Al₇BN₈ (Cm), Er replacing B, ordered alloy by r2SCAN with HSE06 band edges (remark: a charge may not be stable; a further charge may be stable) -> highest stable charge 1 e
MgZnSe2 (P-4m2), interstitial Na, an ordered alloy by r2SCAN+rVV10 with HSE06 band edges (remark: a lower state may be missing) -> highest stable charge 1 e, lowest stable charge 0.00 e